Computed values

SevenNet-0 (machine-learned potential) gives FeCr2S4 in Fd-3m (+2.4% uniaxial strain along [110]) a strain energy per atom of 1.545 meV per atom and a σ (uniaxial, tension positive) of 1.265 GPa.